According to HSE, the (110) facet of CuRhTi (I4mm) (8.9-Å-thick slab) has a vacuum work function of 4.36 eV. At the r²SCAN+SOC level, the (110) surface of Hf2MoRu (P4/mmm) (9.1 Å film) shows a vacuum work function of 4.32 eV. At the r²SCAN level, the (010) facet of ordered Hf0.5Zr1.5N (Amm2) (7.6-Å-thick slab) shows a vacuum work function of 3.33 eV. According to r²SCAN, the (100) facet of Nb2Se (C2/m) (13.9-Å-thick slab) has a vacuum work function of 3.95 eV. According to HSE, a (110)-cut slab of GaMgNi2 (thickness ≈ 8 Å, In substituted for the outermost Ga) has a vacuum work function of 4.17 eV. At the HLE17 level, the (10-11) facet of Cu2Hf (P6/mmm) (20.1-Å-thick slab) shows a vacuum work function of 4.48 eV. According to vdW-DF3-opt1, a (110)-cut slab of ordered SrMg0.5Zn0.5 (thickness ≈ 14 Å, indices referred to the ordered cell, Hg substituted for the outermost Zn) has a vacuum work function of 2.98 eV. At the GGA-PBEsol level, the (110) facet of Co3Ru2 (Immm) (8.4-Å-thick slab) shows a vacuum work function of 5.11 eV. According to GGA-PBEsol, the (100) facet of RhScSi3 (Cmmm) (5.9-Å-thick slab) has a vacuum work function of 4.65 eV. According to GGA-PBEsol, the (101) facet of AlBNb4 (P4/mcc) (3.9-Å-thick slab) has a vacuum work function of 3.96 eV. At the rev-vdW-DF2 level, the (100) surface of Nb2W8Mo (C2/m) (15.6 Å film) shows a vacuum work function of 4.13 eV. At the HISS level, the (110) facet of AuRu2Y3 (P4/mmm) (4.8-Å-thick slab) shows a vacuum work function of 2.91 eV.